Calculated properties

rock-salt CuCl | GFN1-xTB (tight binding) | bulk modulus: 85 GPa; vs measured: CuCl (sphalerite, F-43m): bulk modulus 39.3 GPa